crystal & space group & system & theory & remark & formation energy [eV] \\
\hline
ordered In0.4Ga0.6N & C2 & neutral vacant N site (site 2 of 3), 30-atom simulation cell, with respect to the elemental phases & DFT (PBE) & doubtful: it includes the strain energy of another functional's geometry & 2.06 \\
ordered Na0.5Li0.5NbO3 & R3 & neutral vacant O site (4-fold site), 40-atom simulation cell, with respect to the elemental phases & MACE-MPA-0 (machine-learned potential) & - & 4.29 \\
PbCdTe2 & R-3m & neutral Pb vacancy, 28-atom cell, from the pure elements & MACE-MPA-0 (machine-learned potential) & - & 1.45 \\
strontium magnesium tungstate & I4/m & neutral vacant Mg site, 40-atom simulation cell, with respect to the elemental phases & LAK & doubtful: it includes the strain energy of another functional's geometry & 10.13 \\
chalcopyrite copper gallium disulfide & - & neutral Ga interstitial, 32-atom simulation cell, with respect to the elemental phases & r2SCAN meta-GGA & - & 3.99 \\
MoRe3O12 & Im-3m & neutral vacant O site (next to 2 Re), 32-atom simulation cell, with respect to the elemental phases & DFT-LDA & doubtful & 4.53 \\
graphite (carbon) & P63/mmc & neutral single vacancy (site 2 of 2), 36-atom simulation cell, with respect to the elemental phases & MACE-MPA-0 (machine-learned potential) & doubtful: it includes the strain energy of another functional's geometry & 7.16 \\
ordered Ga0.5Al0.5N & P3m1 & neutral Ga-on-Al antisite (site 2 of 3), 48-atom simulation cell, with respect to the elemental phases & PBE+D3(BJ) & doubtful: it includes the strain energy of another functional's geometry & 1.85 \\
ordered W0.5Mo0.5S0.5Se1.5 & P3m1 & neutral vacant Se site (site 2 of 3), 24-atom simulation cell, with respect to the elemental phases & rev-vdW-DF2 & - & 2.93 \\
ordered Sn0.25Si0.75 & Cmcm & neutral F in an interstitial position, supercell size: 32 atoms, chemical potential limit: Si-rich & PET-MAD-S 1.6 (machine-learned potential) & - & -2.28 \\
TiVCN & R3m & neutral vacant N site, 28-atom simulation cell, with respect to the elemental phases & SevenNet-l3i5 (machine-learned potential) & - & 1.25 \\
GeBiSb3Te7 & P3m1 & neutral vacant Te site (site 2 of 7), 36-atom simulation cell, with respect to the elemental phases & rev-vdW-DF2 & doubtful & 1.70 \\
ordered Ba0.75Sr0.25MoO4 & P1 & neutral vacant O site (site 7 of 16), 24-atom simulation cell, with respect to the elemental phases & DFT (PBE) & doubtful: it includes the strain energy of another functional's geometry & 5.09 \\
AlGa5N6 & Cm & neutral Al-on-Ga antisite (site 1 of 5), 24-atom simulation cell, with respect to the elemental phases & DFT (PBE) & - & -1.87 \\
Mg6CdZnO8 & P2/m & neutral H interstitial, 32-atom cell, from the pure elements & WC & doubtful: it includes the strain energy of another functional's geometry & 2.35 \\
PtTiSe4 & P-3m1 & neutral vacant Se site (next to 3 Pt), 24-atom simulation cell, with respect to the elemental phases & rev-vdW-DF2 & doubtful: it includes the strain energy of another functional's geometry & 1.74 \\
2H-tungsten diselenide & - & neutral F in an interstitial position, biaxially strained by +2.4% in the (0001) plane, supercell of 24 atoms, selenium-rich & PBE+D3(BJ) & - & -0.16 \\
Al & Fm-3m & neutral Al interstitial, 36-atom cell, from the pure elements & AM05 & doubtful: it includes the strain energy of another functional's geometry & 3.24 \\
Ga3AlP3As & R3m & neutral Al vacancy, 32-atom cell, from the pure elements & DFT (PBE) & - & 4.37 \\
NiPtGeSi & Pm & neutral vacant Ge site (8-fold site), 32-atom simulation cell, with respect to the elemental phases & DFT (PBE) & - & 1.18 \\
ordered Zr0.75Ti1.25N & Amm2 & neutral Ti-on-Zr antisite (site 2 of 3), 24-atom simulation cell, with respect to the elemental phases & PET-OMat-S (machine-learned potential) & - & -0.01 \\
tantalum(IV) sulfide & - & neutral vacant Ta site in a sheet, supercell size: 36 atoms, chemical potential limit: Ta-rich & DFT (PBEsol) & doubtful & 4.07 \\
ordered Sn0.5Ge0.5 & F-43m & neutral vacant Sn site, supercell size: 32 atoms, chemical potential limit: Ge-rich & r2SCAN meta-GGA & doubtful: it includes the strain energy of another functional's geometry & 3.65 \\
PtTiSi2 & Pm & neutral vacant Pt site (next to 2 Pt, 6 Si and 2 Ti), 32-atom simulation cell, with respect to the elemental phases & DFT (PBEsol) & - & 3.21 \\
ordered Ge0.7Si0.3 & Cm & neutral vacant Ge site (site 3 of 4), supercell size: 30 atoms, chemical potential limit: Ge-rich & PET-OMAD-S (machine-learned potential) & - & 2.50 \\
ordered Cd0.5Zn0.5O & P-4m2 & neutral Zn interstitial, 32-atom simulation cell, with respect to the elemental phases & SevenNet-l3i5 (machine-learned potential) & - & 1.06 \\
Mo2WSi6 & C222 & neutral vacant Mo site, 36-atom simulation cell, with respect to the elemental phases & rev-vdW-DF2 & doubtful: it includes the strain energy of another functional's geometry & 2.56 \\
Bi2O2Te & I4/mmm & neutral Te-on-Bi antisite, 25-atom cell, from the pure elements & PET-OMat-S (machine-learned potential) & - & 1.66 \\
fcc copper & - & neutral N in an interstitial position, 27-atom simulation cell, with respect to the elemental phases & DFT (PBEsol) & - & 1.89 \\
Pt3Pd3GeSi2 & P31m & neutral Si-on-Pd antisite, 27-atom cell, from the pure elements & PET-OMAD-S (machine-learned potential) & - & 1.20 \\
cubic perovskite barium manganite & - & neutral O interstitial, 40-atom simulation cell, with respect to the elemental phases & r2SCAN meta-GGA & doubtful: it includes the strain energy of another functional's geometry & 2.75 \\
manganese(II) phosphide & C2/m & neutral vacant Mn site (11-fold site), supercell size: 30 atoms, chemical potential limit: P-rich & DFT (PBE) & - & 0.26 \\